Relaxed structures from a DFT study of the reaction H2* → 2 H* on Ni/Si-terminated NiSi(111) precovered with 1.9 (EtCp) per nm²

They can include metastable forms and reference structures, such as a clean host or a free molecule. Learned potentials proposed many of the starting structures, and made any amorphous part.

A slab (C21H27Ni56Si64), relaxed in rev-vdW-DF2 with the first 68 atoms held:
168
Lattice="12.7812 0 0 -2.3901 12.0786 0 0 0 27.5" pbc="T T F"
Si 12.391 1.375 6
Si 5.402 4.395 6
Si 11.195 7.415 6
Si 4.207 10.434 6
Ni 7.761 0.351 6.214
Ni 0.773 3.371 6.214
Ni 6.566 6.391 6.214
Ni -0.422 9.41 6.214
Si 2.795 2.331 6.349
Si 8.588 5.351 6.349
Si 1.6 8.37 6.349
Si 7.393 11.39 6.349
Si 8.068 2.721 6.425
Si 1.08 5.741 6.425
Si 6.873 8.76 6.425
Si -0.115 11.78 6.425
Ni 10.09 1.681 6.56
Ni 3.102 4.701 6.56
Ni 8.895 7.721 6.56
Ni 1.907 10.74 6.56
Si 5.46 0.657 6.774
Si 11.253 3.677 6.774
Si 4.265 6.697 6.774
Si 10.058 9.716 6.774
Ni 4.741 2.824 7.511
Ni 10.534 5.844 7.511
Ni 3.546 8.863 7.511
Ni 9.339 11.883 7.511
Ni 1.213 1.257 7.78
Ni 7.007 4.277 7.78
Ni 0.018 7.296 7.78
Ni 5.811 10.316 7.78
Si 7.483 0.404 8.517
Si 0.494 3.424 8.517
Si 6.288 6.443 8.517
Si -0.701 9.463 8.517
Ni 8.646 2.4 8.731
Ni 1.658 5.42 8.731
Ni 7.451 8.439 8.731
Ni 0.463 11.459 8.731
Si 10.668 1.36 8.866
Si 3.16 1.75 8.942
Si 3.68 4.379 8.866
Si 8.953 4.77 8.942
Si 9.473 7.399 8.866
Si 1.965 7.789 8.942
Si 2.485 10.419 8.866
Si 7.758 10.809 8.942
Ni 5.182 0.71 9.077
Ni 10.975 3.73 9.077
Ni 3.987 6.749 9.077
Ni 9.78 9.769 9.077
Si 6.345 2.706 9.291
Si -0.643 5.725 9.291
Si 5.15 8.745 9.291
Si -1.838 11.765 9.291
Ni -0.167 1.853 10.028
Ni 5.627 4.873 10.028
Ni -1.362 7.892 10.028
Ni 4.432 10.912 10.028
Ni 9.087 0.286 10.296
Ni 2.099 3.305 10.296
Ni 7.892 6.325 10.296
Ni 0.903 9.345 10.296
Si 8.368 2.453 11.033
Si 1.38 5.472 11.033
Si 7.173 8.492 11.033
Si 0.185 11.512 11.033
Ni 2.549 7.484 11.244
Ni 8.332 10.485 11.236
Ni 3.745 1.447 11.273
Ni 9.528 4.474 11.264
Si 5.756 0.355 11.417
Si 11.512 3.377 11.42
Si 4.038 3.817 11.414
Si 4.554 6.429 11.406
Si 9.849 6.805 11.438
Si 10.336 9.425 11.411
Si 11.031 0.752 11.471
Si 2.863 9.819 11.506
Ni 6.05 2.722 11.553
Ni -0.908 5.739 11.572
Ni 4.893 8.778 11.603
Ni -2.102 11.774 11.566
Si 1.461 1.711 11.726
Si 0.284 7.75 11.727
Si 7.255 4.716 11.8
Si 6.045 10.797 11.777
Ni 7.694 0.884 12.539
Ni 0.63 3.902 12.599
Ni 6.459 6.904 12.611
Ni -0.543 9.938 12.596
Ni 9.938 2.288 12.848
Ni 2.93 5.356 12.801
Ni 8.739 8.347 12.8
Ni 1.765 11.403 12.831
Si 3.341 1.356 13.65
Ni 4.477 3.398 13.607
Ni 10.388 6.392 13.646
Si 2.227 7.434 13.645
Si 8.01 10.373 13.642
Ni 11.605 0.339 13.679
Si 9.215 4.362 13.66
Ni 3.422 9.485 13.742
Ni 1.056 1.672 13.871
Si 6.423 2.307 13.914
Ni -0.111 7.719 13.864
Ni 6.874 4.562 13.993
Si -0.242 5.517 14.024
Si 4.857 5.692 13.954
Si 10.629 8.702 14.037
Ni 5.679 10.787 13.96
Si -1.408 11.545 14.024
Si 3.704 11.88 14.033
Si 11.816 2.67 14.053
Si 5.624 8.566 14.072
Si 9.387 0.521 14.228
Si 2.28 3.677 14.227
Si 8.157 6.641 14.207
Si 1.146 9.692 14.22
C 0.104 4.679 15.748
C 5.962 7.613 15.748
C -1.049 10.699 15.738
C 5.043 6.359 15.761
C 10.802 9.459 15.837
C 11.985 3.419 15.852
C 7.402 7.048 15.943
C 1.548 4.141 15.968
C 0.386 10.136 15.955
H 10.992 3.622 16.282
H 4.079 6.527 16.266
H 9.818 9.689 16.275
C 5.901 5.277 16.369
H 2.199 4.872 16.475
H -0.147 5.405 16.543
C 7.196 5.673 16.526
H 1.825 7.536 16.468
H 8.055 7.704 16.541
H 1.044 10.848 16.478
H -1.285 11.424 16.538
H 3.231 1.874 16.604
C 0.048 2.45 16.627
H 7.864 2.904 16.59
H 9.225 5.047 16.561
H 5.711 8.295 16.581
C -1.148 8.468 16.599
C 1.339 2.848 16.72
H 5.502 4.31 16.676
C 0.155 8.835 16.685
H 12.44 1.506 17.016
H 11.23 7.527 16.984
C 8.319 4.944 17.192
C 1.273 8.041 17.29
C 2.47 2.119 17.374
H 2.802 9.594 17.443
C 8.062 3.475 17.511
H 2.106 1.158 17.775
H 0.85 7.237 17.915
H 8.934 3.025 18.007
H 3.556 3.875 18.107
H 8.564 5.501 18.119
C 2.279 8.874 18.091
H 7.195 3.353 18.179
C 3.149 2.927 18.489
H 3.04 8.225 18.548
H 3.982 2.358 18.928
H 1.782 9.436 18.897
H 2.436 3.167 19.291
